We ran optB88-vdW//r²SCAN+rVV10 on the reaction O-[C5H13O2Si]* + Hf(NMe2)4 → O-Hf(NMe2)3* + [C5H13O2Si]NMe2 (Hf(NMe2)4 = tetrakis(dimethylamido)hafnium) at a full inhibitor layer of trimethoxy(propyl)silane (bound by Si(nPr)(OMe)3 + H* → SiC5H13O2* + CH4O; 2.0 per nm²) on amorphous WO$_3$ with an OH density of 4.1 nm⁻², as a model of native W oxide (1.46 nm² cell) (remark: not checked against measurements; from a constrained structure, not a true saddle; its electronic state is in doubt; one patch of a glass that a learned potential made) and found that its transition-state energy relative to the adsorbed state is 2.18 eV.

We ran a collision-limit estimate on ωB97M-V//PBE0-D3(BJ) on the gas-phase reaction SiMe3(O2CH) → SiMe3 + O2CH (remark: not checked against measurements) and found that its upper bound on log10(k∞/s⁻¹) at 200 °C is -39.6, its upper bound on log10(k∞/s⁻¹) at 300 °C is -29.4 and its upper bound on log10(k∞/s⁻¹) at 400 °C is -22.2.